Computed values

Sr4Al6MoO16 (space group I-4m2) by HSE06 -> calculated min. direct gap 5.09 eV, calculated fundamental gap including spin–orbit effects 5.09 eV
Cs2RbGdF6 (space group P21/c) by HSE06 -> calculated min. direct gap 8.12 eV
PbBiF5 (space group P1) by HSE06 -> calculated min. direct gap 5.83 eV, calculated fundamental gap including spin–orbit effects 4.83 eV, calculated E_g^dir (with SOC) 5.06 eV
Na3Ag3CuF8 (space group C2/m) by HSE06 -> calculated min. direct gap 3.51 eV
Rb2Ga2Se3 (space group C2/m) by HSE06 -> calculated min. direct gap 2.01 eV, calculated fundamental gap including spin–orbit effects 1.99 eV
PrPtF7 (space group P21/c) by r²SCAN (remark: 4f levels left out) -> calculated min. direct gap 3.07 eV, calculated fundamental gap including spin–orbit effects 2.84 eV, calculated E_g^dir (with SOC) 2.84 eV
CaCe2PN5 (space group I4/mcm) by r²SCAN -> calculated min. direct gap 0.77 eV
Ta2O3(TeO3)2 (space group P21/c) by r²SCAN -> calculated min. direct gap 3.77 eV, calculated fundamental gap including spin–orbit effects 3.67 eV
NaIrF6 (space group R-3) by HSE06 -> calculated min. direct gap 1.99 eV
ε-magnesium hydroxyphosphate by HSE06 -> calculated min. direct gap 7.02 eV, calculated fundamental gap including spin–orbit effects 7.02 eV
C20H28CoNa2O26 (space group P-1) by HSE06 -> calculated min. direct gap 2.85 eV
Cs2ZnH4 (space group Pnma) by HSE06 -> calculated min. direct gap 5.01 eV, calculated fundamental gap including spin–orbit effects 4.95 eV
Sr3AcRhO6 (space group R-3c) by HSE06 -> calculated min. direct gap 3.67 eV, calculated fundamental gap including spin–orbit effects 3.62 eV, calculated E_g^dir (with SOC) 3.67 eV
CsPrTiS4 (space group P21/m) by HSE06 (remark: 4f levels left out) -> calculated min. direct gap 3.14 eV
Ba4AsI5 (space group C2/m) by HSE06 -> calculated min. direct gap 2.28 eV, calculated fundamental gap including spin–orbit effects 2.19 eV, calculated E_g^dir (with SOC) 2.19 eV
C20H14N6PdS4 (space group P-1) by HSE06 -> calculated min. direct gap 1.20 eV, calculated fundamental gap including spin–orbit effects 1.08 eV
C6H6N6S (space group P21/c) by HSE06 -> calculated min. direct gap 4.77 eV, calculated fundamental gap including spin–orbit effects 4.76 eV
Sr5Ru4O15 (space group P-3c1) by HSE06 -> calculated min. direct gap 1.81 eV
Rb3TlAc2O6 (space group C2/m) by HSE06 -> calculated min. direct gap 2.82 eV, calculated fundamental gap including spin–orbit effects 2.60 eV, calculated E_g^dir (with SOC) 2.62 eV
CsZn2(BO3)Cl2 (space group R32) by GW (G₀W₀@r2SCAN) -> calculated min. direct gap 7.49 eV, spectral weight of the quasiparticle peak at the VBM 0.80, QP renormalization factor Z_CBM 0.86, calculated fundamental gap including spin–orbit effects 6.95 eV, calculated E_g^dir (with SOC) 7.49 eV
CsCr(NH3)6(ClO4)2Cl2 (space group R-3) by HSE06 -> calculated min. direct gap 6.13 eV
Rb2AuBr2Cl2 (space group P-1) by HSE06 -> calculated min. direct gap 1.60 eV, calculated fundamental gap including spin–orbit effects 1.55 eV
SrLaAl3O7 (space group Cmm2) by HSE06 -> calculated min. direct gap 6.27 eV, calculated fundamental gap including spin–orbit effects 6.09 eV
Sr2CeTa2N6 (space group I4/mmm) by HSE06 -> calculated min. direct gap 1.86 eV, calculated fundamental gap including spin–orbit effects 1.58 eV, calculated E_g^dir (with SOC) 1.85 eV
PrPmIn2Te4 (space group P2/m) by HSE06 (remark: 4f levels left out) -> calculated min. direct gap 0.28 eV
Ag3Co(NH3)2(CN)6 (space group C2/c) by HSE06 -> calculated min. direct gap 4.77 eV, calculated fundamental gap including spin–orbit effects 4.67 eV
CsHgRuCl6 (space group P312) by r2SCAN+rVV10 -> calculated min. direct gap 0.47 eV, calculated fundamental gap including spin–orbit effects 0.36 eV
SnSb2O6 (space group P-31m) by HSE06 -> calculated min. direct gap 2.70 eV, calculated fundamental gap including spin–orbit effects 2.26 eV, calculated E_g^dir (with SOC) 2.69 eV
LiNpF4 (space group C2/c) by r²SCAN -> calculated min. direct gap 2.02 eV, calculated fundamental gap including spin–orbit effects 1.83 eV
Ba7Ir(BO3)6 (space group R-3) by HSE06 -> calculated min. direct gap 1.87 eV
CrAmO4 (space group I41/amd) by HSE06 -> calculated min. direct gap 1.41 eV
Sn2Se3 (tin sesquiselenide) (space group Pnma) by r2SCAN+rVV10 -> calculated min. direct gap 0.58 eV, calculated fundamental gap including spin–orbit effects 0.34 eV